- beta-C₂CdO₄: DFT-r2SCAN electron density of states mass 7.3 m_e, effective density of conduction states at 300 K 5e+20 per cm³, distance to the next conduction band 0.00 eV, hole mass 2.0 m_e, hole density of states mass 7.8 m_e, effective density of valence states at 300 K 5.5e+20 per cm³
- K4P2S6 in P21/c: r2SCAN+rVV10 electron density of states mass 3.0 m_e, effective density of conduction states at 300 K 1.3e+20 per cm³, distance to the next conduction band 0.00 eV, hole mass 5.7 m_e, hole density of states mass 5.9 m_e, effective density of valence states at 300 K 3.6e+20 per cm³